Within GGA-PBEsol, a (110)-oriented TiWNi₂ surface (P4/mmm) (3.7 Å film) is found to have a net magnetization of 0.00 μ_B/atom.
Within rVV10, MnFeSSe (Pmm2) (remark: doubtful) is found to have a volume per atom of 17.9 Å3/atom.
cubic perovskite CaRuO₃ was studied in GGA-PBE, where its cell length a equals 3.917 Å, its theoretical density equals 5.228 g cm⁻³, its average nearest-neighbor distance ⟨dNN⟩ equals 2.120 Å and its mean interatomic distance between calcium and its 12 nearest neighbouring atoms equals 2.769 Å.
a (010)-oriented W₃GeSi₅ surface (Fmm2) (13.7 Å film) was studied in LDA, where its vacuum work function equals 4.48 eV.
Within PBEsol+SOC, Lu substituting for Sc in ScSn3 (P63/mmc) (25% Lu) is found to have a density of states within about 0.4 eV of the Fermi energy of 0.559 states/eV per atom.
TiSiO₄ (Cmmm) was studied in GGA-PBEsol, where its cell length a equals 6.238 Å, its b equals 6.295 Å and its lattice parameter c equals 2.783 Å.
a (100)-oriented BaSrRuO₄ surface (I4mm) (7.8 Å film) was studied in GGA-PBEsol, where its density of states within about 0.2 eV of the Fermi energy equals 0.647 states/eV per atom.
a (11-20)-oriented Cd₂HgS₂Se surface (P3m1) (8.6 Å film) was studied in GGA-PBE, where its surface formation energy equals 0.23 J/m^2.